{"compound": "Ti2ON", "space_group": "R-3m", "method": "r2SCAN", "ΔE_f [eV/atom]": -2.33}
{"compound": "rhombohedral Sr3Zn2In4P6", "space_group": "R-3m, rhombohedral", "method": "HSE06", "calculated VBM–CBM gap [eV]": 1.22}
{"compound": "Dy2O2Te", "space_group": "I4/mmm", "method": "HSE06", "remark": "4f levels left out", "calculated direct gap E_g^dir [eV]": 3.00}
{"compound": "CsSb4F13", "space_group": "I-4", "method": "r2SCAN", "crystal density [g/cm^3]": 4.59, "formation energy with respect to competing phases [meV per atom]": -6, "cohesive energy per atom [eV/atom]": 3.83}